Simulation summary

We ran RPBE on BaPtSb in P-6m2 and found that its density of states N(E) averaged over approximately E_F ± 0.2 eV is 0.642 states/eV per atom. When a 2D sheet of TiZrHfSe6 (biaxial strain ε_∥ = +1.2%) is calculated with PBE, the ionization energy is 5.50 eV. We ran vdW-DF-C09 on antifluorite Li2Te and found that its hole eff. mass (directional harmonic avg.) is 0.485 m0. We ran LDA on L21 InCu2La (-4.5% [111] uniaxial strain) and found that its lowest zone-center optical phonon frequency (negative if imaginary) is 79.82 cm^-1. We ran PBEsol on a 2D sheet of CrCoS2Br2 (remark: doubtful) and found that its density of states N(E) averaged over approximately E_F ± 0.2 eV is 0.224 states/eV per atom and its near-E_F spin polarization is 25.45 %. We ran PBE0@PBE on layered alpha-AlLiO2 and found that its computed VBM–CBM gap is 9.05 eV. We ran PBE+U on MnInSrO4 in No. 62 and found that its magnetic moment is 0.00 μB per atom. When HgBa in No. 221 is calculated with MACE-MPA-0 (machine-learned potential), the atomic volume is 37.1 Å³/atom. When a 2D sheet of GeBi2SeTe3 is calculated with HSE06@PBE, the computed direct band gap is 0.911 eV. We ran revTPSS on ZrAl2PbO6 in No. 121 (at p = 10 GPa) and found that its computed direct band gap is 2.683 eV. We ran PW91 on Heusler Pd2MnSb and found that its magnetic moment is 1.10 μB per atom. In the lab, it shows a saturation moment per atom of 1.1 μB (L2_1 Heusler). When HfCl4 in No. 13 (-1% [001] uniaxial strain) is calculated with GLLB-SC, the m_e* is 2.44 m0. We ran PBE+rVV10L on WTa3C4 in No. 166 (at p = 5 GPa) and found that its density of states N(E) averaged over approximately E_F ± 0.2 eV is 0.333 states/eV per atom. When CeIn2As2 in No. 164 is calculated with PBE, the ΔH_f is -0.38 eV per atom. When CuPdCoFe in No. 47 is calculated with EAM (force field) (remark: doubtful: it relaxed to a cell whose proportions differ from the given one's by over 8%), the atomic volume is 12.5 Å³/atom. We ran GFN1-xTB (tight binding) on Sn7Si in No. 156 and found that its atomic volume is 32.6 Å³/atom. When Ni2Ir3Ru in No. 156 is calculated with RPBE, the atomic volume is 13.6 Å³/atom. We ran revTPSS on InSb in P63/mmc and found that its density of states N(E) averaged over approximately E_F ± 0.4 eV is 0.535 states/eV per atom and its energy relative to wurtzite is 67.35 meV atom⁻¹. When D022 Pd3V is calculated with revTPSS (remark: not the ground state), the density of states N(E) averaged over approximately E_F ± 0.2 eV is 0.785 states/eV per atom, the avg. Fermi velocity v_F is 3.093 10⁵ m/s, the near-E_F spin polarization is 29.38 % and the highest spin magnetic moment among all atomic sites is 0.519 Bohr magnetons. We ran MACE-MPA-0 (machine-learned potential) on CuCdSSe in No. 25 and found that its atomic volume is 23.4 Å³/atom. We ran PET-OMat-S (machine-learned potential) on AlIn5SbPAs4 in No. 6 and found that its shear modulus (VRH average) is 24.95 GPa, its modulus of elasticity (Hill average) is 63.95 GPa, its ν_VRH is 0.282, its empirically predicted hardness H_V is 3.767 GPa, its polycrystalline longitudinal elastic wave velocity v_l is 4.044 km s⁻¹ and its transverse acoustic velocity v_T in polycrystalline form is 2.229 km s⁻¹. When Ni2Al3 in No. 166 (+2% equibiaxial strain in (11-20)) is calculated with EAM (force field), the atomic volume is 14.8 Å³/atom. We ran rev-vdW-DF2 on NiCdGe2O4 in No. 8 and found that its atomic volume is 12.4 Å³/atom. We ran PBE on ReCsSe4 in No. 141 and found that its crystallographic density D_x is 4.300 g/cc, its mean nearest-neighbor separation is 2.572 Å, its a-axis lattice constant is 7.027 Å, its unit-cell edge length c is 19.86 Å and its mean first-shell distance ⟨R⟩ for the Se site is 2.288 Å.